## CuMn3Cl8 (space group C2/m)
r2SCAN+U+rVV10 results
a-axis electron effective mass: 1.8 m₀
electron effective mass along [010]: 2.5 m₀

## K3ClF2 (space group Immm)
r2SCAN+rVV10 results
electron effective mass along [010]: 0.49 m₀
a-axis electron effective mass: 0.53 m₀
m_e* along c: 0.60 m₀

## sodium samarium copper sulfide (NaSm2CuS4) (space group Cmcm)
r²SCAN results
a-axis electron effective mass: 0.31 m₀
electron effective mass along [010]: 0.94 m₀
m_e* along c: 4.0 m₀

## LiCr2SbO6 (space group R3)
r2SCAN+U results
effective mass of electrons in the (001) plane: 1.6 m₀
m_e* along c: 2.5 m₀

## TlGeCl3 (space group P21/m)
r2SCAN+rVV10 results
electron effective mass at 3° from the a axis: 0.54 m₀
electron effective mass along [010]: 0.97 m₀
electron effective mass at 3° from c*: 12 m₀

## InHCl4 (space group C2/c)
r2SCAN+rVV10 results
effective mass m_n* for electrons 5° away from [101]: 0.61 m₀
effective mass m_n* for electrons 2° away from [10−1]: 0.95 m₀
electron effective mass along [010]: 1.1 m₀

## C10H12Br2O2 (space group P-1)
r2SCAN+rVV10 results
electron effective mass at 4° from the normal to the ac plane: 0.72 m₀
electron effective mass at 2° from the a axis: 16 m₀

## LiAu2Br5 (space group P1)
r2SCAN+rVV10 results
effective mass m_n* for electrons 19° away from [1−10]: 0.79 m₀
conduction-band effective mass at 5° from the c axis: 3.8 m₀
effective mass of electrons at an angle of 15° to the normal of the (100) plane: 11 m₀

## sodium lanthanum plutonium sulfide (Na3La2PuS6) (space group C2/m)
r2SCAN+rVV10 results
electron effective mass along [010]: 10 m₀
effective mass m_n* for electrons 4° away from [10−1]: 34 m₀

## indium titanium tin chloride (InTiSn2Cl8) (space group P-1)
r2SCAN+U+rVV10 results
effective mass m_n* for electrons 21° away from [101]: 1.7 m₀
effective mass m_n* for electrons 21° away from [1−1−1]: 2.1 m₀
effective mass m_n* for electrons 7° away from [110]: 17 m₀

## sodium cobalt palladium oxide (Na4CoPd3O8) (space group C2/m)
r2SCAN+U results
effective mass m_n* for electrons 18° away from [101]: 0.50 m₀
effective mass m_n* for electrons 20° away from [10−1]: 1.2 m₀
electron effective mass along [010]: 2.5 m₀

## MgSeO3·2H2O (space group P21/c)
r²SCAN results
m_e* (⊥ bc): 1.2 m₀
electron effective mass along [010]: 3.0 m₀
m_e* along c: 4.6 m₀